According to LDA, ordered NaLiS$_{0.5}$Se$_{0.5}$ [R3m] has a volume per atom of 20.1 Å³ per atom.